ScCu (Pm-3m), on the lattice of ScAg by DFT (r2SCAN) => electronic DOS in a window of about ±0.2 eV centered on the Fermi energy 0.737 states/eV per atom, avg. Fermi velocity v_F 4.962 10⁵ m/s, Voigt–Reuss–Hill shear modulus 28.70 GPa, Hill Young's modulus E_H 71.36 GPa, elastic modulus C11 80.78 GPa, elastic modulus C12 29.06 GPa
PbCa2Ba (Cmcm, #63) by MACE-MPA-0 (machine-learned potential) (remark: doubtful: it relaxed to a cell whose proportions differ from the given one's by over 8%; without LO-TO splitting) => highest-frequency Γ mode without LO–TO splitting 151 1/cm
MoCl6 (P-31m, #162) by DD-r2SCANH => theoretical bandgap 2.0 eV
Ti2VS2Se4 (P3m1, #156) by MACE-MPA-0 (machine-learned potential) (remark: doubtful: it includes the strain energy of another functional's geometry) => formation energy -0.9 eV/atom
K2CdSiSe4 (I-42m) by MS0 => formation energy -0.8 eV/atom
TiCrV2 (P4/mmm, #123) by HISS => electronic DOS in a window of about ±0.2 eV centered on the Fermi energy 1.032 states/eV per atom, avg. Fermi velocity v_F 4.798 10⁵ m/s, elastic modulus C11 276.0 GPa, elastic modulus C12 164.7 GPa, elastic modulus C13 151.2 GPa, elastic modulus C33 308.4 GPa
InSc2O (R-3m, #166), at 4.5 GPa by DFT (LDA) => theoretical bandgap 0.0 eV
RuFe3Zn4 (P4/mmm) by vdW-DF2 => average volume per atom 14 Å³/atom